Calculated properties

PBE gives orthorhombic CuSn4 (Ccce) a density of states within about 0.2 eV of the Fermi level of 0.466 states/eV per atom.
PBEsol predicts that Nb2WMo2 (R-3m) (-1% biaxial strain in the (0001) plane) has a density of states within about 0.2 eV of the Fermi level of 0.526 states/eV per atom and a mean in-plane stress, positive in tension of -3.460 GPa.
PET-MAD-S 1.6 (machine-learned potential) predicts that cubic AgAu2Sn (F-43m) (remark: without LO-TO splitting) has a top optical phonon of 114 cm⁻¹.
PBEsol predicts that hexagonal PdIrGe (P6_3/mmc) has a density of 14.34 g/cm³, a mean distance to the nearest neighbour of 2.553 Å, a lattice constant a of 4.230 Å, a lattice constant c of 5.550 Å and a mean distance from the Ir site to its 14 nearest neighbours of 2.804 Å.
PBE predicts that orthorhombic ErHo2FeB7 (Cmcm) has a volume of 11.1 Å³ per atom.
PBE predicts that tetragonal In2PN (P-4m2) (under 2 GPa pressure) has a lowest optical phonon at the zone centre (negative if imaginary) of 84.09 cm⁻¹.
rev-vdW-DF2 gives hexagonal WMoS2Se2 (P-6m2) a bulk modulus of 54 GPa.
PET-MAD-S 1.6 (machine-learned potential) predicts that hexagonal KPb2PCl2 (P-6m2) (under 4 GPa pressure) (remark: without LO-TO splitting) has a top optical phonon of 260 cm⁻¹.
PBEsol gives rhombohedral Co4GaGe3 (R3) ((11-20)-plane biaxial strain: -2%) (remark: doubtful) an energy relative to the unstrained cell of 10.03 meV/atom.
HSE06@PBE gives tetragonal BaAl2ZrO6 (P4/mmm) a calculated band gap of 3.60 eV.
EAM (force field) gives cubic Co3NiFe4 (Im-3m) a bulk modulus of 172 GPa.
LDA predicts that trigonal Mg3ZnSe4 (P3m1) has a density of 3.854 g/cm³, a mean distance to the nearest neighbour of 2.494 Å, a lattice constant a of 4.098 Å, a lattice constant c of 13.45 Å and a mean distance from the Se site to its 4 nearest neighbours of 2.514 Å.